Simulation summary

We ran r²SCAN on Nb7Al9 (P4/mmm) and found that its crystal density is 5.62 g cm⁻³, its E_compound − E_competing phases is 92 meV per atom, its cohesive energy is 5.16 eV per atom and its electronic density of states at the Fermi level N(EF) is 0.58 per eV per atom. We ran r²SCAN on SrNiAl4 (Pmma) and found that its minimum swap energy ΔE_swap over pairs of unlike atoms is 1.77 eV. We ran r2SCAN+rVV10 on the (010) face of ZnAlSbTe (Pmn21, orthorhombic) and found that its E_vac − E_VBM is 4.96 eV. We ran r²SCAN on Y4HfN4 (I4/m, tetragonal) and found that its total magnetic moment per atom is 0.00 μ_B/atom.